Calculated properties

## InAlW2O8 (P-3m1, no. 164)
r2SCAN+U results
B/G ratio: 1.61
longitudinal wave velocity: 3.92 km s⁻¹
transverse wave speed cT: 2.29 km s⁻¹
average sound velocity: 2.54 km s⁻¹
T_Debye: 298 K
minimum lattice thermal conductivity: 0.73 W/mK